DFT results

compound; space group; case; theory; cohesive energy [eV/atom]; observed
CaAgPO4; I-4, #82; -; AFQMC; 5.065; -
ordered Mg0.5Zn0.5Se; R-3m, #166; -; AFQMC; 3.067; -
boron trisulfide; Cmc2_1, #36; -; AFQMC; 4.695; B2S3 (phase not stated): cohesive energy = 4.4 eV per atom (heats of formation)
calcium monotelluride; P6_3/mmc, #194; -; AFQMC; 3.955; CaTe (Fm-3m): cohesive energy = 662 kJ/mol, or 3.43 eV per atom (heats of formation)
magnesium boronitride; P4/mmm, #123; P4/mmm before relaxation; AFQMC; 4.567; -
In2TeS4; I4/m, #87; -; AFQMC; 3.284; -
ordered AlTe0.25S0.75; Cm, #8; -; AFQMC; 4.110; -
CsRbLi2Se2 (cesium rubidium lithium selenide); P4mm, #99; -; AFQMC; 3.075; -
BaCaO4; Cmmm; -; AFQMC; 4.435; -
boron antimonide; P4_2/mnm, #136; -; AFQMC; 4.013; -
AlGeP; Cm; -; AFQMC; 4.170; -
rubidium dichloroiodate; R-3m, #166; -; AFQMC; 2.468; -